slab model of the orthorhombic Pca21 ZrO2 (111) surface (free-standing, 8 cation layers), polar axis c, with 1 × (OH⁻ added on the positive face and H⁺ added on the negative face) per 46 Å² cell | r2SCAN+rVV10 (remark: not checked against measurements) | layer-averaged bond length for cation layer 7 (layer 1 at the positive polar face) 2.147 Å | layer-averaged bond length for cation layer 8 (layer 1 at the positive polar face) 2.125 Å
isolated slab with 7 metal-atom layers built from bulk antipolar Pbca HfO2 in the (100) orientation, indexed on a 10.0 × 5.2 × 5.0 Å cell, bare | r2SCAN+rVV10 (remark: not checked against measurements) | layer-averaged bond length for cation layer 7 (layer 1 at the face with the higher vacuum level) 2.056 Å
a free-standing (101) film of 8 cation layers cut from polar orthorhombic (Pca21) Hf0.5Zr0.5O2, polar axis c, Hf and Zr in alternate planes, with 2 H2O taken up on each face per 37 Å² cell | r2SCAN+rVV10 (remark: not checked against measurements; it may have no barrier to the lower form; only metastable) | layer-averaged bond length for cation layer 7 (layer 1 at the positive polar face) 2.135 Å | layer-averaged bond length for cation layer 8 (layer 1 at the positive polar face) 2.102 Å